First-principles data

PBEsol predicts that HgCd₃S₂Se₂ [R3m] (+1.12% shear strain between [0001] and [11-20]) has a minimum optical phonon frequency ω_min at the Γ point (imaginary modes negative) of 21.36 cm^-1.
SCAN+rVV10 predicts that Ba₄H₄At₃I [I4mm] has a calculated band gap of 3.02 eV.
SevenNet-l3i5 (machine-learned potential) gives RhNaF₆ [R-3] an average volume per atom of 15.6 Å^3/atom.
r2SCAN gives SnCsH [Ama2] an electron effective mass m* of 0.31 m0.
r2SCAN predicts that GaAlCu₂I₈ [C2] has a calculated band gap of 2.09 eV.
optB88-vdW gives Al₂GaBAs₄ [P3m1] a second-order elastic constant C44 of 36.69 GPa, a ν_H of 0.249, a hardness (Vickers, empirical estimate) of 6.450 GPa, a v_L (polycrystal) of 5.508 km s⁻¹, a polycrystalline transverse sound velocity of 3.186 km s⁻¹ and a Debye temperature Θ_D from the average sound velocity of 379.1 K.
MACE-MPA-0 (machine-learned potential) gives Sn₄Se₇S [R3m] a ΔH_f of -0.37 eV atom⁻¹.
PBEsol gives CoW [Pmma] an average volume per atom of 12.7 Å^3/atom.
r2SCAN gives Al₂Hg₂CaBa [P-3m1] (remark: without LO-TO splitting) a top zone-centre optical mode of 253 cm^-1.
r2SCAN+SOC gives Sc₄Sb₃Se [Cmmm] a ΔH_f of -1.31 eV atom⁻¹.
PBEsol predicts that TaHfMoRh [P4mm] has a ΔH_f of -0.44 eV atom⁻¹.
HISS predicts that Sc2Zn3Ge [R-3m] has a minimum optical phonon frequency ω_min at the Γ point (imaginary modes negative) of 87.17 cm^-1.
rSCAN predicts that AuCaSr₃ [Pm-3m] has a DOS near E_F (about ±0.2 eV) of 0.850 states/eV per atom.
PBE0 gives β-divanadium pentoxide a calculated band gap of 3.64 eV. When V2O5 (Pmmn) is measured, the band gap is 2.2 eV (indirect).
LDA predicts that GeAs₂STe₃ [R3m] (remark: doubtful: it includes the strain energy of another functional's geometry) has a ΔH_f of -0.08 eV atom⁻¹.
r2SCAN gives KRbCs₂ClF₃ [Pm] an average volume per atom of 27.6 Å^3/atom.
HSE06 gives SnSiO₄ [Cmmm] a calculated band gap of 4.11 eV.
optB86b-vdW gives TiCo2Al2 [I4/mmm] (at 2 GPa) a DOS near E_F (about ±0.2 eV) of 0.909 states/eV per atom, a spin polarization P close to the Fermi level of -23.45 % and a maximum local spin moment of 1.247 μ_B.
WC gives K₃BAsP [Cc] an electron effective mass m* of 0.63 m0.
r2SCAN+SOC predicts that HfRh2Al [Fm-3m] has a DOS near E_F (about ±0.2 eV) of 0.713 states/eV per atom.
PBEsol gives Zn₄BeS₅ [I-4m2] a Debye temperature Θ_D from the average sound velocity of 396.1 K.
PBEsol gives In₂Cu₂SO₃ [Cm] (remark: doubtful: the cells may differ in a second way, such as a distortion that only some of them made, so their differences needn't come from the stated change) a ΔH_f of -0.90 eV atom⁻¹.
HISS predicts that Mo3As [Pm-3n] (on the lattice of Nb3As) (remark: doubtful) has a DOS near E_F (about ±0.2 eV) of 0.488 states/eV per atom.
TASK gives AlInZr₂ [P4/mmm] (+0.5% biaxial strain in the (100) plane) a DOS near E_F (about ±0.2 eV) of 0.580 states/eV per atom and a mean Fermi velocity ⟨v_F⟩ of 4.599 10⁵ m/s.